According to HSE06, V_O near the HfO₂/GaN(0001) interface (2.1 Å into the amorphous HfO2 from interface 2, the N face, (000-1), of GaN against HfO2, at a site bonded to 3 Hf) (remark: one site in one model; a lower structure may be missing; this method missed its lab check) has a vertical level above valence band of GaN (charge +2 to +1) of 3.66 eV, a relaxation energy after the vertical transition (charge +2 to +1) of 1.15 eV, a vertical level above valence band of GaN (charge +1 to +2) of 1.23 eV, a relaxation energy after the vertical transition (charge +1 to +2) of 1.28 eV and a mass-weighted displacement ΔQ between the charge states (+2/+1) of 5.9 amu^½ Å.